GGA-PBEsol predicts that monoclinic VW2N3 (Cm) has an atomic volume of 9.5 Å3/atom.
AM05 predicts that tetragonal BaInGa3 (I-4m2) has a DOS within ~0.2 eV of EF of 0.242 states/eV per atom.